| crystal | symmetry | system | method | calculated band gap [eV] | measured |
|---|---|---|---|---|---|
| Hf2ZrSiO8 | Pmm2 | on the lattice of Hf2ZrTiO8 | GW (G0W0 from PBE) | 2.60 | - |
| cubic GaAs | - | - | r2SCAN meta-GGA | 0.93 | band gap 1.4 eV (cubic, 298 K) |
| GaB5N4As2 | P3m1, No. 156 | at 2 GPa | r2SCAN meta-GGA | 0.00 | - |
| Au2WS4 | P-42m, No. 111 | -1.5% uniaxial strain along [110] | PBE0@PBE | 1.94 | - |